Mo3IrCuAl3 (P3m1) by GGA-PBEsol -> cell length a 4.245 Å, cell length c 7.915 Å
In$_{2}$Ga$_{2}$Se$_{3}$Te (#156), I on the Se site (site 3 of 3), 1 in 12 by PBE+D3(BJ) -> cell length a 3.994 Å, cell length c 16.53 Å, mean dopant-site bond length (CN = 3) 2.961 Å, relative variation of the volume per atom 1.837 %
pseudocubic CdIn$_{2}$Se$_{4}$, Na on the Cd site, under +1% of biaxial strain in the (001) plane, 1 in 4 by GGA-PBEsol -> cell length a 5.840 Å, cell length c 5.943 Å, mean dopant-site bond length (CN = 4) 2.789 Å, relative variation of the volume per atom 1.595 %
TiReGe (#157) by GGA-PBE -> cell length a 6.949 Å, cell length c 3.282 Å